Calculated properties

HSE06+D3(BJ) predicts that an indium atom occupying a tin lattice site (In_Sn) (next to 4 S and 2 Se) in Nb2Sn3S6Se4 [P1] (1/6 substitution) has a calculated ε(lowest unoccupied) − ε(highest occupied) of 0.000 eV.
HSEsol predicts that a neutral iron-site vacancy (V_Fe) in LaMnFeSi2 (lanthanum manganese iron silicide) [I-4m2] (simulation box of 25 atoms) has a N(E) within ~0.4 eV of E_F of 0.336 states/eV per atom, a spin polarization near E_F of -18.71 %, a M_tot per cell of 30.46 Bohr magnetons and a maximum local spin moment of 3.886 Bohr magnetons.